Calculated properties

crystal	space group	method	ΔEf [eV/atom]
GaSSr2Zn	R3m, No. 160	DFT-r2SCAN	-1.19